Simulation summary

Ni at the Σ5 (001) twist grain boundary in fcc Rh (substituting for Rh, 1.38 solute atoms per nm²) was studied in r2SCAN (remark: the functionals differ on the solute's moment), where its μ(Ni solute) equals 0.70 μ_B.